Calculated properties

With r2SCAN meta-GGA, we obtain for Fe2UGe2 [I4/mmm, #139] a ⟨ε2^inter⟩ (800–2500 nm) of 31.
Calculations on InPd2Y4Ge4 [C2/m, #12] with r2SCAN meta-GGA yield a ⟨ε2^inter⟩ (800–2500 nm) of 23.
Calculations on Sn3Rh2NiScLa2 [Amm2, #38] with r2SCAN meta-GGA yield a ⟨ε2^inter⟩ (800–2500 nm) of 26.
Calculations on Ta4Sb [I4/m, #87] with r2SCAN meta-GGA yield a ⟨ε2^inter⟩ (800–2500 nm) of 44.
With r2SCAN meta-GGA, we obtain for BiCoHf3 [P21/m, #11] a ⟨ε2^inter⟩ (800–2500 nm) of 35.
Calculations on Pt5Rh5W2 [C2/m, #12] with r2SCAN meta-GGA yield a ⟨ε2^inter⟩ (800–2500 nm) of 78.
With r2SCAN meta-GGA, we obtain for GaAu9Ag2 [P4/mmm, #123] a ⟨ε2^inter⟩ (800–2500 nm) of 27.
With r2SCAN meta-GGA, we obtain for Al10Ru2Y [Cmcm, #63] a ⟨ε2^inter⟩ (800–2500 nm) of 32.
Calculations on GaAu3Ca2Ge4 [P-4m2, #115] with r2SCAN meta-GGA yield a ⟨ε2^inter⟩ (800–2500 nm) of 26.
With r2SCAN meta-GGA, we obtain for PtPd9Hf2 [P4/mmm, #123] a ⟨ε2^inter⟩ (800–2500 nm) of 32.
Calculations on PaEuP2 [R-3m, #166] with r2SCAN meta-GGA yield a ⟨ε2^inter⟩ (800–2500 nm) of 16.
With r2SCAN meta-GGA, we obtain for ordered Mg0.5Zn1.5Pd [C2/m, #12] a ⟨ε2^inter⟩ (800–2500 nm) of 49.
Calculations on Fe4MnTi3 [P4/mmm, #123] with r2SCAN meta-GGA yield a ⟨ε2^inter⟩ (800–2500 nm) of 38.
With r2SCAN meta-GGA, we obtain for AuRhTi [Cmcm, #63] a ⟨ε2^inter⟩ (800–2500 nm) of 32.
With r2SCAN+U, we obtain for Sr3Ti2NbO9 [P-3m1] a ⟨ε2^inter⟩ (800–2500 nm) of 0.10.
Calculations on Au9Sr2Ba [R-3m, #166] with r2SCAN meta-GGA yield a ⟨ε2^inter⟩ (800–2500 nm) of 43.
Calculations on Zr3Te2 [I4/mmm] with r2SCAN+rVV10 yield a ⟨ε2^inter⟩ (800–2500 nm) of 12.
With r2SCAN meta-GGA, we obtain for Ru5HfSc4 [P4/mmm, #123] a ⟨ε2^inter⟩ (800–2500 nm) of 9.5.
With r2SCAN meta-GGA, we obtain for CuIr2Y2 [C2/c, #15] a ⟨ε2^inter⟩ (800–2500 nm) of 33.
With r2SCAN meta-GGA, we obtain for La2Ir4ZnSn3 [P-4m2] a ⟨ε2^inter⟩ (800–2500 nm) of 28.
Calculations on Cu2Ca2Si3 [Cmcm, #63] with r2SCAN meta-GGA yield a ⟨ε2^inter⟩ (800–2500 nm) of 15.
Calculations on AlPd8Mg2 [C2/m, #12] with r2SCAN meta-GGA yield a ⟨ε2^inter⟩ (800–2500 nm) of 39.
Calculations on Mg2SrGe [P4/nmm, #129] with r2SCAN meta-GGA yield a ⟨ε2^inter⟩ (800–2500 nm) of 15.
With r2SCAN+rVV10, we obtain for CrMnS4 [P2/m, #10] a ⟨ε2^inter⟩ (800–2500 nm) of 14.
Calculations on PaTc2Ga [P4/mmm] with r2SCAN meta-GGA yield a ⟨ε2^inter⟩ (800–2500 nm) of 31.
With r2SCAN meta-GGA, we obtain for RhRuLaAs2 [I-4m2, #119] a ⟨ε2^inter⟩ (800–2500 nm) of 23.
With r2SCAN meta-GGA, we obtain for Au2PdCa [P4/mmm, #123] a ⟨ε2^inter⟩ (800–2500 nm) of 36.
Calculations on PdBa2P [P21/m, #11] with r2SCAN+rVV10 yield a ⟨ε2^inter⟩ (800–2500 nm) of 9.5.
Calculations on Sc3Ni2Ru [P4/mmm] with r2SCAN meta-GGA yield a ⟨ε2^inter⟩ (800–2500 nm) of 33.
Calculations on Pt2La3Ge3 [Cmcm, #63] with r2SCAN meta-GGA yield a ⟨ε2^inter⟩ (800–2500 nm) of 27.
Calculations on Sn2PdLaCa [C2/m, #12] with r2SCAN meta-GGA yield a ⟨ε2^inter⟩ (800–2500 nm) of 18.
With r2SCAN meta-GGA, we obtain for ZrTaPt4 [C2/m] a ⟨ε2^inter⟩ (800–2500 nm) of 13.